DFT results

With r2SCAN+rVV10, we obtain for a surface Si atom (bonded to Si and 4 Ti, and to Ta of the adsorbate; 0.1 Å below the adsorbate-free surface's top heavy atom; one of 2 alike) beside reacted TaF5 (split into F4Ta (on Si and Ti) and F (on Ti)) on bare, unpassivated (001) surface of the C54 polymorph of TiSi2 (coverage 0.64 per nm²) (remark: the thin slab distorts; the surface is metastable, as it has a lower form; other products may be lower) a Si–Si bond length of 2.46 Å, a length of the shortest silicon–titanium bond of 2.49 Å, a d_max(Si–Ti) of 2.78 Å and an interatomic distance of the Si-Ta bond (substrate to adsorbate) of 2.57 Å.